compound; space group; case; functional; result
HgCu₂GeTe₂S₂; Fmm2; -; TASK; median energy of the optical transitions 3.179 eV
HfCu₂S₂Se; C2/m; -; HSE06; calculated smallest direct gap 1.893 eV
Sn₃In₈; C2/m; (100) face, 10.2 Å thin film; vdW-DF; calculated band gap 0.00 eV
Ga₂AuSe₄; P4̄2m; neutral gold vacancy, 28-atom supercell, elemental reference states; GGA-PBEsol; formation energy -0.41 eV
PdIr₂Ti₃; P4/mmm; -; r²SCAN; density of states within about 0.2 eV of the Fermi level 1.038 states/eV per atom
SrCuCrAs2; I-4m2; (100) surface, 4.0 Å film; GGA-PBEsol; work function 4.24 eV
Ag₄PtTi₇; C2/m; -; PET-OMat-S (machine-learned potential); volume 16.9 Å³ per atom
AgEuP; P6₃/mmc; bismuth dopant on a phosphorus site, 1 out of 8; r²SCAN; "density of states within about 0.4 eV of the Fermi level 1.890 states/eV per atom; spin polarisation near the Fermi level 99.01 %; net spin moment of the cell 56 μB; largest spin moment on one atom 6.911 μB"
Cu₅Ag; Cmmm; -; GGA-PBEsol; density of states within about 0.2 eV of the Fermi level 0.295 states/eV per atom
Ti5NbAl6; Immm; -; HSEsol; density of states within about 0.4 eV of the Fermi level 0.526 states/eV per atom
ordered RhAs₀.₅Sb₀.₅; P2₁/c; (001) face, 8.7 Å thin film; HSE06; density of states within about 0.2 eV of the Fermi level 0.447 states/eV per atom
Mo₃ZrS₇Te; P3m1; -; HSE06+D3(BJ); density of states within about 0.4 eV of the Fermi level 0.118 states/eV per atom